DFT results

monoclinic RbSr2NpO6 (space group #14) / r2SCAN shifted to the HSE06 gap / onset of direct absorption at 1 per μm 3.31 eV / calculated onset above band gap 0.13 eV / onset of direct absorption at 10 per μm 4.41 eV / direct absorption at 589 nm 0.00 per μm / efficiency of an ideal solar cell 0.5 μm thick by direct absorption 1.4 %
C7H16AgN3O4 (space group P-1) / r2SCAN+rVV10 shifted to the HSE06 gap / onset of direct absorption at 1 per μm 5.25 eV / calculated onset above band gap 0.01 eV / onset of direct absorption at 10 per μm 6.51 eV / direct absorption at 589 nm 0.00 per μm / efficiency of an ideal solar cell 0.5 μm thick by direct absorption 0.0 %
trigonal AgHgAlF6 (space group #163) / r2SCAN shifted to the HSE06 gap / onset of direct absorption at 1 per μm 3.35 eV / calculated onset above band gap 0.41 eV / onset of direct absorption at 10 per μm 6.44 eV / direct absorption at 589 nm 0.00 per μm / efficiency of an ideal solar cell 0.5 μm thick by direct absorption 1.9 %
triclinic Gd4Hf3O12 (space group #2) / r2SCAN shifted to the HSE06 gap / onset of direct absorption at 1 per μm 6.11 eV / calculated onset above band gap 0.06 eV / onset of direct absorption at 10 per μm 6.44 eV / direct absorption at 589 nm 0.00 per μm / efficiency of an ideal solar cell 0.5 μm thick by direct absorption 0.0 %
rhombohedral CaSn(SO4)3 (space group #161) / r2SCAN shifted to the HSE06 gap / onset of direct absorption at 1 per μm 5.39 eV / calculated onset above band gap 0.70 eV / onset of direct absorption at 10 per μm 7.56 eV / direct absorption at 589 nm 0.00 per μm / efficiency of an ideal solar cell 0.5 μm thick by direct absorption 0.0 %
hexagonal molybdenum triiodide (space group #193) / r2SCAN+U+rVV10 shifted to the HSE06 gap / onset of direct absorption at 1 per μm 2.86 eV / calculated onset above band gap 0.28 eV / onset of direct absorption at 10 per μm 3.17 eV / direct absorption at 589 nm 0.00 per μm / efficiency of an ideal solar cell 0.5 μm thick by direct absorption 5.6 %
RbBrCl6 (space group C2/m) / r2SCAN+rVV10 shifted to the HSE06 gap / onset of direct absorption at 1 per μm 3.18 eV / calculated onset above band gap 0.01 eV / onset of direct absorption at 10 per μm 3.27 eV / direct absorption at 589 nm 0.00 per μm / efficiency of an ideal solar cell 0.5 μm thick by direct absorption 2.9 %
monoclinic CsRbSnSe2S (space group #12) / r2SCAN+rVV10 shifted to the HSE06 gap / onset of direct absorption at 1 per μm 3.14 eV / calculated onset above band gap 0.22 eV / onset of direct absorption at 10 per μm 3.58 eV / direct absorption at 589 nm 0.00 per μm / efficiency of an ideal solar cell 0.5 μm thick by direct absorption 3.0 %
monoclinic Ti2O(AsO4)2·H2O (space group #5) / r2SCAN shifted to the HSE06 gap / onset of direct absorption at 1 per μm 5.05 eV / calculated onset above band gap 0.10 eV / onset of direct absorption at 10 per μm 5.14 eV / direct absorption at 589 nm 0.00 per μm / efficiency of an ideal solar cell 0.5 μm thick by direct absorption 0.0 %
monoclinic RbBiGeO4 (space group #11) / r2SCAN shifted to the HSE06 gap / onset of direct absorption at 1 per μm 4.57 eV / calculated onset above band gap 0.03 eV / onset of direct absorption at 10 per μm 5.03 eV / direct absorption at 589 nm 0.00 per μm / efficiency of an ideal solar cell 0.5 μm thick by direct absorption 0.0 %
rhombohedral Li8PoO6 (space group #148) / r2SCAN shifted to the HSE06 gap / onset of direct absorption at 1 per μm 4.46 eV / calculated onset above band gap 0.15 eV / onset of direct absorption at 10 per μm 4.57 eV / direct absorption at 589 nm 0.00 per μm / efficiency of an ideal solar cell 0.5 μm thick by direct absorption 0.0 %
triclinic C4H7N7O4 (space group #2) / r2SCAN+rVV10 shifted to the HSE06 gap / onset of direct absorption at 1 per μm 2.97 eV / calculated onset above band gap 0.15 eV / onset of direct absorption at 10 per μm 2.99 eV / direct absorption at 589 nm 0.00 per μm / efficiency of an ideal solar cell 0.5 μm thick by direct absorption 3.2 %
MnCr2O4 (space group Pnma) / r2SCAN+U shifted to the HSE06 gap / onset of direct absorption at 1 per μm 4.54 eV / calculated onset above band gap 0.14 eV / onset of direct absorption at 10 per μm 4.81 eV / direct absorption at 589 nm 0.00 per μm / efficiency of an ideal solar cell 0.5 μm thick by direct absorption 0.0 %
triclinic C15H15FN2O3 (space group #2) / r2SCAN+rVV10 shifted to the HSE06 gap / onset of direct absorption at 1 per μm 4.27 eV / calculated onset above band gap 0.05 eV / onset of direct absorption at 10 per μm 4.44 eV / direct absorption at 589 nm 0.00 per μm / efficiency of an ideal solar cell 0.5 μm thick by direct absorption 0.0 %
rhombohedral FrSbO3 (space group #148) / r2SCAN+rVV10 shifted to the HSE06 gap / onset of direct absorption at 1 per μm 4.66 eV / calculated onset above band gap 0.48 eV / onset of direct absorption at 10 per μm 5.30 eV / direct absorption at 589 nm 0.00 per μm / efficiency of an ideal solar cell 0.5 μm thick by direct absorption 0.0 %
monoclinic SrCrO(AsO4) (space group #15) / r2SCAN+U shifted to the HSE06 gap / onset of direct absorption at 1 per μm 3.43 eV / calculated onset above band gap 0.18 eV / onset of direct absorption at 10 per μm 4.97 eV / direct absorption at 589 nm 0.00 per μm / efficiency of an ideal solar cell 0.5 μm thick by direct absorption 1.4 %
hexagonal FrMnCl3 (space group #194) / r2SCAN+U+rVV10 shifted to the HSE06 gap / onset of direct absorption at 1 per μm 5.39 eV / calculated onset above band gap 0.02 eV / onset of direct absorption at 10 per μm 5.49 eV / direct absorption at 589 nm 0.00 per μm / efficiency of an ideal solar cell 0.5 μm thick by direct absorption 0.0 %
orthorhombic Cs2Ag2GeS4 (space group #70) / r2SCAN+rVV10 shifted to the HSE06 gap / onset of direct absorption at 1 per μm 3.58 eV / calculated onset above band gap 0.50 eV / onset of direct absorption at 10 per μm 3.92 eV / direct absorption at 589 nm 0.00 per μm / efficiency of an ideal solar cell 0.5 μm thick by direct absorption 0.9 %
monoclinic BaHfGeO5 (space group #15) / r2SCAN shifted to the HSE06 gap / onset of direct absorption at 1 per μm 5.65 eV / calculated onset above band gap 0.29 eV / onset of direct absorption at 10 per μm 6.63 eV / direct absorption at 589 nm 0.00 per μm / efficiency of an ideal solar cell 0.5 μm thick by direct absorption 0.0 %
triclinic Na3Fe(NH3)(CN)5·7H2O (space group #2) / r2SCAN+rVV10 shifted to the HSE06 gap / onset of direct absorption at 1 per μm 5.57 eV / calculated onset above band gap 0.06 eV / onset of direct absorption at 10 per μm 5.78 eV / direct absorption at 589 nm 0.00 per μm / efficiency of an ideal solar cell 0.5 μm thick by direct absorption 0.0 %
monoclinic C2H8N5O3P (space group #14) / r2SCAN+rVV10 shifted to the HSE06 gap / onset of direct absorption at 1 per μm 5.59 eV / calculated onset above band gap 0.17 eV / onset of direct absorption at 10 per μm 5.73 eV / direct absorption at 589 nm 0.00 per μm / efficiency of an ideal solar cell 0.5 μm thick by direct absorption 0.0 %
Ag2GaBS4 (space group I-4) / r2SCAN shifted to the HSE06 gap / onset of direct absorption at 1 per μm 3.10 eV / calculated onset above band gap 0.28 eV / onset of direct absorption at 10 per μm 3.79 eV / direct absorption at 589 nm 0.00 per μm / efficiency of an ideal solar cell 0.5 μm thick by direct absorption 3.6 %
monoclinic InSbF4 (space group #14) / r2SCAN+rVV10 shifted to the HSE06 gap / onset of direct absorption at 1 per μm 3.93 eV / calculated onset above band gap 0.10 eV / onset of direct absorption at 10 per μm 4.02 eV / direct absorption at 589 nm 0.00 per μm / efficiency of an ideal solar cell 0.5 μm thick by direct absorption 0.1 %
orthorhombic K2NaAlO3 (space group #67) / r2SCAN shifted to the HSE06 gap / onset of direct absorption at 1 per μm 5.16 eV / calculated onset above band gap 0.39 eV / onset of direct absorption at 10 per μm 6.08 eV / direct absorption at 589 nm 0.00 per μm / efficiency of an ideal solar cell 0.5 μm thick by direct absorption 0.0 %